When γ-copper(I) iodide is calculated with PBEsol, the lattice constant a is 5.935 Å. Measurements on it find a = 6.054 Å (zincblende).
When substitutional Sb (Sb_{Ge}) (site 1 of 2) in 4H-germanium [P63/mmc] (1 in every 32 substituted) is calculated with PBEsol, the lattice constant a is 4.056 Å, the lattice constant c is 13.19 Å, the mean distance from the doped site to its 4 nearest neighbours is 2.639 Å and the change in volume per atom is 2.087 %.
When Fe substituting for Cu (Fe_{Cu}) (site 2 of 2) in trigonal CdCuO2 [P3m1] (25% Fe substitution) is calculated with PBEsol, the lattice constant a is 3.353 Å, the lattice constant c is 11.20 Å, the mean distance from the doped site to its 4 nearest neighbours is 1.980 Å and the change in volume per atom is 1.166 %.
We ran PBEsol on Ta substituting for Mo (site 1 of 2) in CaPbMo2O8 [I-4] (1 in 4) and found that its lattice constant a is 5.298 Å, its lattice constant c is 11.37 Å, its mean distance from the doped site to its 4 nearest neighbours is 1.870 Å and its change in volume per atom is -3.504 %.